DFT results

formula, space group, system, theory, calculated bandgap energy [eV]
In3P2Sb(010) slab, #44, thickness t = 6.4 Å, PBEsol+D3(BJ), 0.00